Compound  System  Theory  Remark  Passivation energy with atoms taken from or released to N₂ and H₂ molecules, EF at mid-gap of Si (negative exothermic) [eV]  Reaction energy for defect + NH₃ → passivated defect + H₂ (negative if exothermic), Fermi level at midgap of Si [eV]
O vacancy with added NH near the interface of HfO2/SiO2 on Si(001) (model 2)  0.0 Å into the Si from interface 1, the upper (001) face of Si against SiO2  DFT (r2SCAN)  one site in one model; not checked against measurements  -2.19  -1.20